First-principles data

## RbCoO2 (I-42d, no. 122)
r2SCAN+U results
electron effective mass: 2.40 electron masses

## AlRhNpO6 (P42nm)
r2SCAN results
energy above hull: 34 meV/atom
cohesive energy: 5.87 eV/atom
density: 7.70 g/cm³
formation energy with spin-orbit coupling: -2.527 eV/atom

## RbTlSe (P3m1, no. 156)
r2SCAN+rVV10 shifted to the HSE06 gap results
refractive index at 589 nm (across c): 2.84
refractive index at 589 nm (along c): 2.93

## Ba5GaI5 (C2/m, no. 12)
r2SCAN+rVV10 results
resistivity times mean free path along worst axis: 351 ×10⁻¹⁶ Ω m²

## Zr2Pd2Al (C2/c, no. 15)
r2SCAN results
elastic constant (C44): 40.6 GPa
elastic constant (C55): 37.0 GPa
elastic constant (C66): 54.7 GPa
elastic constant (C15): -19.5 GPa
elastic constant (C25): 5.8 GPa
elastic constant (C35): 6.4 GPa

## Rb4ZnF6 (R-3c, no. 167)
r2SCAN + SOC results
r2SCAN gap with the coupling: 5.42 eV

## Na4TlCe3S8 (R-3m, no. 166)
r2SCAN results
nearest neighbours (Ce–S): 2.82 Å
nearest neighbours (Tl–S): 2.89 Å
nearest neighbours (Na–S): 2.91 Å

## AgCu5Cl12 (P-1, no. 2)
r2SCAN+U+rVV10 results
Curie Weiss temperature: 30 K

## YbPdGe2 (Immm, no. 71)
r2SCAN results
plasma frequency: 2.76 eV
rms Fermi velocity: 3.23 ×10⁵ m/s
resistivity times mean free path: 22.7 ×10⁻¹⁶ Ω m²
lowest plasma frequency: 1.85 eV
highest plasma frequency: 3.79 eV
resistivity times mean free path along best axis: 12.6 ×10⁻¹⁶ Ω m²

## Eu2Pd2In (C2/c, no. 15)
r2SCAN results
electrons per atom (filled shells, In 5s): 1.1
band centre from the Fermi level (filled shells, In 5s): -5.87 eV
electrons per atom (filled shells, In 5p): 2.1
band centre from the Fermi level (filled shells, In 5p): -2.18 eV

## Sc4IrZnGa2 (R-3m, no. 166)
r2SCAN results
states at Fermi level with spin-orbit coupling: 0.42 per eV per atom

## Ag2MnGaSe4 (I-4, no. 82)
r2SCAN+rVV10 results
theoretical band gap: 0.0 eV

## LaIr2In5 (Immm)
r2SCAN results
resistivity times mean free path along worst axis: 20.4 ×10⁻¹⁶ Ω m²

## C5H7Cl3N2O (P21/c, no. 14)
r2SCAN+rVV10 results
field gradient Vzz (O): -13.2 ×10²¹ V/m²
field gradient's asymmetry (O): 0.87
quadrupole coupling size (O): 8.16 MHz
highest NQR line (O): 2.21 MHz

## FrFe2S3 (Cmcm, no. 63)
r2SCAN + SOC results
magnetic anisotropy constant: 0.025 MJ/m³
magnetic anisotropy energy: 0.012 meV per magnetic atom

## KMnTe2 (I-4m2, no. 119)
r2SCAN+rVV10 results
quadrupole coupling size (Mn): 3.04 MHz
highest NQR line (Mn): 0.911 MHz
field gradient Vzz (Te): 4.43 ×10²¹ V/m²
field gradient's asymmetry (Te): 0.93

## SbSF (Pnma, no. 62)
r2SCAN+rVV10 results
energy above hull: 78 meV/atom
cohesive energy: 3.47 eV/atom
density: 4.99 g/cm³
formation energy with spin-orbit coupling: -1.204 eV/atom

## Y6BiSe4 (Cmcm, no. 63)
r2SCAN+rVV10 results
theoretical band gap with spin-orbit coupling: 0.00 eV

## HgZn2Br6 (C2/c)
r2SCAN+rVV10 results
volume: 30 Å³ per atom

## Ba2Pd4Bi3As (P-4m2, no. 115)
r2SCAN+rVV10 results
colour CIELAB (L*): 70
colour CIELAB (a*): 13
colour CIELAB (b*): 14
colour CIELAB (C*): 19

## BaSr3Np2N6 (C2/m, no. 12), 237Np Mössbauer spectroscopy
r2SCAN results
isomer shift against NpAl2 (Np): -25 mm/s

## Ca6AsN2I3 (C2/m)
r2SCAN+rVV10 results
energy above hull: 34 meV/atom
cohesive energy: 4.00 eV/atom
density: 4.02 g/cm³
formation energy with spin-orbit coupling: -1.463 eV/atom

## Rb2VO3 (Cmcm, no. 63)
r2SCAN+U shifted to the HSE06 gap results
refractive index at 589 nm (along a): 1.79
refractive index at 589 nm (along b): 1.88
refractive index at 589 nm (along c): 1.92

## Zr2MnFe3 (P63/mmc, no. 194)
r2SCAN results
quadrupole coupling size (Mn): 36.1 MHz
highest NQR line (Mn): 10.8 MHz
field gradient Vzz (Fe): -4.45 ×10²¹ V/m²
field gradient's asymmetry (Fe): 0.31